Computed values

YAlSi (Cmcm) by r2SCAN -> K_0 94 GPa